Formula, Space group, System, Functional, Remark, Result
Sr₂Sc₂O₅, C2/m, -, HSE06, -, calculated band gap 5.26 eV
Fr₃OI, Pm-3m, (210) slab, r²SCAN, perhaps lowered by a distortion, surface energy 0.12 J/m2